Computed values

Task: estimate the PBE0-D3(BJ)//ωB97X-D3(BJ) result for the gas-phase ligand-exchange reaction MoO2Br2 + AlH3 → MoH(O)2Br + AlH2Br (remark: not checked against measurements).
Answer: ΔH_rxn at 298 K -25.2 kJ/mol

Task: estimate the r2SCAN-D4//ωB97X-D3(BJ) result for the gas-phase ligand exchange SiH2I2 + Zn(C2H5)2 → SiHI2CH2CH3 + ZnH(C2H5) (remark: not checked against measurements).
Answer: ΔH_rxn at 298 K -41.3 kJ/mol

Q: What does ωB97M(2)//PBE0-D3(BJ) give for the gas-phase reaction Si(vinyl)(NMe2)3 → SiH(NMe2)3 + C2H2 (remark: not checked against measurements)?
A: The enthalpy of reaction at 298 K is 179.6 kJ/mol.

Task: estimate the CCSD(T)//PBE0-D3(BJ) result for the gas-phase reaction Zr(iPr)Cl3 → ZrHCl3 + propene (remark: not checked against measurements).
Answer: enthalpy of reaction at 298 K 125.5 kJ/mol

Task: estimate the PW6B95-D3(BJ)//ωB97X-D3(BJ) result for the gas-phase reaction Mo(MeCp)(CO)2(NO) + C6H5OH → Mo(OC6H5)(CO)2(NO) + MeCpH (second reactant: a molecular model of a phenolic hydroxyl; surface modeled: an oxidised carbon mask, or a resist; MeCpH: 1-methylcyclopentadiene) (remark: not checked against measurements; the new group bends back onto the metal, which a surface may not allow).
Answer: ΔH_rxn at 298 K 141.8 kJ/mol

Task: estimate the ωB97M-V//ωB97X-D3(BJ) result for the addition channel of the gas-phase MoO2I2 + Si2H6 reaction leading to Mo(SiH3O)2I2 (remark: not checked against measurements).
Answer: ΔH_rxn at 298 K -211.0 kJ/mol, reaction Gibbs energy Δ_rG at 100 °C and 1 bar -157.3 kJ/mol, reaction Gibbs energy Δ_rG at 200 °C and 1 bar -141.1 kJ/mol, reaction Gibbs energy Δ_rG at 300 °C and 1 bar -124.7 kJ/mol and reaction Gibbs energy Δ_rG at 400 °C and 1 bar -108.2 kJ/mol

Task: estimate the PBE0-D3(BJ)//ωB97X-D3(BJ) result for the gas-phase reaction Si(OCH3)3(CH2CH2CH3) + cyclo[OSiH2OSiH2OSiH2OSiH2] → Si(OCH3)2(CH2CH2CH3)(OSiH2OSiH2OSiH2OSiH2OCH3) (second reactant: a molecular model of a siloxane ring of four Si; surface modeled: silica) (remark: not checked against measurements).
Answer: ΔH_rxn at 298 K -38.3 kJ/mol

Task: estimate the r2SCAN-D4//ωB97X-D3(BJ) result for the gas-phase ligand-exchange reaction Nb(CH3)3Cl2 + AlH3 → NbH(CH3)3Cl + AlH2Cl (remark: not checked against measurements).
Answer: ΔH_rxn at 298 K 6.2 kJ/mol

Task: estimate the RPBE//PBE0-D3(BJ) result for the gas-phase reaction Al(CH3CH(CH2)CH3)3 → Al(CH3CH(CH2)CH3) + CH3CH(CH3)CH2CH2CH(CH3)CH3 (remark: not checked against measurements).
Answer: enthalpy of reaction at 298 K 106.7 kJ/mol

Task: estimate the r2SCAN-D4//ωB97X-D3(BJ) result for the gas-phase reaction HN(CH3)2 + Si(OH)(OSiH3)3 → H2O + Si(OSiH3)3(N(CH3)2) (second reactant: a molecular model of a lone silanol; surface modeled: silica) (remark: not checked against measurements).
Answer: ΔH_rxn at 298 K 42.2 kJ/mol

Q: What does PW6B95-D3(BJ)//ωB97X-D3(BJ) give for the gas-phase insertion BBr3 + SiH2 → BBr2SiH2Br?
A: The ΔH_rxn at 298 K is -243.8 kJ/mol.

Task: estimate the CCSD(T)//PBE0-D3(BJ) result for the gas-phase reaction SnCp2 + H2O → SnCp(OH) + CpH (remark: not checked against measurements).
Answer: enthalpy of reaction at 298 K 28.9 kJ/mol

Task: estimate the ωB97M(2)//PBE0-D3(BJ) result for the gas-phase reaction V(NEt2)4 + NH3 → V(NH2)(NEt2)3 + HNEt2 (remark: not checked against measurements).
Answer: enthalpy of reaction at 298 K 16.2 kJ/mol

Q: What does ωB97M(2)//PBE0-D3(BJ) give for the gas-phase reaction Sb(SiMe3)3 + NH3 → Sb(SiMe3)2(NH2) + SiHMe3 (remark: not checked against measurements)?
A: The enthalpy of reaction at 298 K is 81.4 kJ/mol.

Q: What does ωB97M(2)//PBE0-D3(BJ) give for the gas-phase reaction SeH(NiPr2) → SeH2 + iPrN=CMe2 (remark: not checked against measurements)?
A: The enthalpy of reaction at 298 K is -9.4 kJ/mol.

Q: What does rev-vdW-DF2//PBE0-D3(BJ) give for the gas-phase reaction TiCpCl3 → TiCpCl2 + Cl (remark: not checked against measurements)?
A: The enthalpy of reaction at 298 K is 388.9 kJ/mol.

Task: estimate the r2SCAN-D4//ωB97X-D3(BJ) result for the silylation channel of the gas-phase AlF3 + SiH2Cl2 reaction leading to Al(SiHCl2)F2 + HF (remark: not checked against measurements).
Answer: ΔH_rxn at 298 K 175.9 kJ/mol

Q: What does PBE0-D3(BJ) give for the gas-phase reaction SiH3(NMe2) → SiH4 + MeN=CH2 (remark: not checked against measurements)?
A: The enthalpy of reaction at 298 K is 144.8 kJ/mol and the ΔS_rxn at 298 K and 1 bar is 138 J/(mol K).

Q: What does PBE0-D3(BJ)//ωB97X-D3(BJ) give for the gas-phase reaction Ru(EtCp)(dmpd) + C6H5OH → Ru(OC6H5)(EtCp) + Hdmpd (second reactant: a molecular model of a phenolic hydroxyl; surface modeled: an oxidised carbon mask, or a resist; Hdmpd: 2,4-dimethyl-1,3-pentadiene, dmpd: 2,4-dimethylpentadienyl) (remark: not checked against measurements; the new group bends back onto the metal, which a surface may not allow)?
A: The ΔH_rxn at 298 K is 145.8 kJ/mol.

Task: estimate the ωB97M(2)//PBE0-D3(BJ) result for the gas-phase reaction Ge(vinyl)Cl3 → GeHCl3 + C2H2 (remark: not checked against measurements).
Answer: enthalpy of reaction at 298 K 177.9 kJ/mol

Q: What does r2SCAN+rVV10//PBE0-D3(BJ) give for the gas-phase reaction SiCl3N(C(CH3)(NCH(CH3)2))(CH(CH3)2) → SiCl3NHCH(CH3)2 + CH3CH(CH3)NCCH2 (remark: not checked against measurements)?
A: The enthalpy of reaction at 298 K is 138.4 kJ/mol.

Task: estimate the PBE0-D3(BJ) result for the gas-phase reaction GeCl3(OtBu) → GeCl3(OH) + Me2C=CH2 (remark: not checked against measurements).
Answer: enthalpy of reaction at 298 K 68.6 kJ/mol and ΔS_rxn at 298 K and 1 bar 191 J/(mol K)

Task: estimate the PBE0-D3(BJ)//ωB97X-D3(BJ) result for the gas-phase ligand-exchange reaction ZrCl4 + Si2H6 → ZrHCl3 + SiH3SiH2Cl (remark: not checked against measurements).
Answer: ΔH_rxn at 298 K 115.5 kJ/mol

Task: estimate the r2SCAN-D4//ωB97X-D3(BJ) result for the silylation channel of the gas-phase ScBr3 + Si2H6 reaction leading to Sc(SiH3)Br2 + SiH3Br (remark: not checked against measurements).
Answer: ΔH_rxn at 298 K 144.7 kJ/mol